Computed values

| crystal | space group | case | functional | remark | result |
|---|---|---|---|---|---|
| AlB2As3 | P-3m1 | at p = 0.5 GPa | HSE06 | - | calculated band gap 0.0 eV |
| Sn4Si4C5Ge3 | P3m1 | - | r²SCAN+rVV10 | - | density of states within about 0.4 eV of the Fermi level 0.134 states/eV per atom |
| In3GaSe3S | - | sheet, -1.2% in-plane biaxial strain | HSE06@PBE | - | calculated band gap 2.4 eV |
| beta-NaFeO2-type magnesium silicon nitride | - | - | SevenNet-l3i5 (machine-learned potential) | - | energy of formation -1.2 eV per atom |
| HfSi3O8 | Immm | in the unit cell of GeSi3O8 | PBEsol | - | mean distance to the nearest neighbour 1.760 Å; mean distance from the Hf site to its 6 nearest neighbours 1.954 Å |
| CdZn2Te3 | I-4m2 | [001]–[110] shear strain: +4.5% | LDA | without LO-TO splitting | top optical phonon 205 cm⁻¹ |
| D023 MnPd3 | - | ferromagnetic order | r2SCAN | - | net moment 1.3 μB per atom |
| MnTe | Fm-3m | - | PBE | not the ground state | net moment 2.1 μB per atom |
| Tl2Al2SSe3 | P3m1 | - | PET-OMAD-S+D3(BJ) (machine-learned potential) | - | volume 25 Å³ per atom |
| MoO3 (molybdenum trioxide) | - | sheet | HSE06 | - | electron affinity 6.4 eV |
| CsCl-type NiMn | - | -4.5% uniaxial strain parallel to [111] | LDA | - | net moment 2.1 μB per atom |
| Nb2CGa MAX phase | P63/mmc | - | PBEsol | without LO-TO splitting | top optical phonon 657 cm⁻¹ |